{"compound": "Na2LiInBr2Cl4", "space_group": "P1, No. 1", "system": "uniaxial strain ε = +0.8% along [100]", "method": "r2SCAN", "volume [Å³ per atom]": 26.6}
{"compound": "Mg2Cd5Se2Te5", "space_group": "R3m, No. 160", "method": "PBEsol", "volume [Å³ per atom]": 32.0}